Computed values

InAlO3 [R3c]; derived from a search for surface states (r²SCAN); share of the crystal's semilocal gap that the face keeps 77 %
Cu12AsSe3S2 [P-1]; DFT (PBEsol); bulk modulus 64 GPa
NbRe [Pm-3m], interstitial H; DFT (r2SCAN); change of the cell's net moment with one H atom added 0.00 μB
Cs2La4Th2Ge5Se7 [P1]; DFT (r2SCAN); formation energy -1.49 eV per atom
BaThO3 [Pnma]; hybrid DFT (HSE06); calculated least direct gap 5.54 eV
Mg₂HfSn₂Se₈ [P4₃, tetragonal]; hybrid DFT (HSE06); calculated least direct gap 1.54 eV
Ba₂ZnHfGeO₃ [P4/nmm, tetragonal]; DFT (PBEsol); formation energy -2.25 eV per atom
Ca₃PdSnO₆ [C2/c, monoclinic]; r²SCAN+rVV10; calculated band gap 2.16 eV
AgPN2 [I-42d], temperature: 300; PET-OMAD, anharmonic (SCPH), on a structure that the potential relaxed and DFT didn't; lowest static frequency in the superlattice at 300 K by SCPH in a learned potential 67 cm⁻¹; static frequency of the softest mode that doubles the cell at 300 K by SCPH in a learned potential 74 cm⁻¹; static frequency of the lowest optical mode at Γ, if it's polar, at 300 K by SCPH in a learned potential 91 cm⁻¹; anharmonicity σ, with zero-point motion, at 300 K by SCPH in a learned potential 0.20; vibrational free energy at 300 K by SCPH in a learned potential 55.7 meV per atom; temperature from which it is stable by SCPH in a learned potential 0.0 K
SrRuSi [P4/nmm, tetragonal]; DFT (r2SCAN); bulk modulus 33 GPa
BaTcO₃ [P6₃/mmc, hexagonal], ion: Cu, by: interstitial, directions: 1; r²SCAN (on a learned potential's structures, which DFT didn't relax again where its forces were small, with any size correction from that potential's own relaxations); migration barrier for interstitial Cu along the easiest path 2.82 eV
ordered Hg₁₇CdO₁₉ [C2, monoclinic]; hybrid DFT (HSE06); calculated band gap 2.80 eV
(001)-oriented Th₄AgHg surface [I422, tetragonal]; r²SCAN+rVV10; surface energy 1.33 J/m²
Na8Ag3Cd [P422]; DFT (PBEsol); density 3.20 g/cm³; energy above competing phases 32 meV/atom; states at Fermi level 0.35 per eV per atom
Ta3V14S32 [P3m1]; DFT (r2SCAN) (remark: the magnetic order is undecided); magnetic moment 0.00 μB per atom
Pa3Si [P63/mmc]; DFT (r2SCAN); magnetic moment 0.00 μB per atom